DFT results

HfO2 (amorphous, 6.7 surface OH per nm²), Cl atom (in Cl4MoO; bonded to Mo; one of 3 alike) of reacted MoOCl4 (split into Cl3MoO (on O) and Cl (on Hf)), adsorbed at a surface density of 0.84 × 10¹⁴ per cm² by HSE06 ΔSCF on r2SCAN+rVV10 geometries (remark: not checked against measurements; one small patch, and a learned potential made the glass; other products may be lower; less sure, as electrons probably drifted into a level that the hole pulls down) → ΔBE(Cl 2p3/2) vs. Cl bonded to Mo in MoOCl4(g) -2.75 eV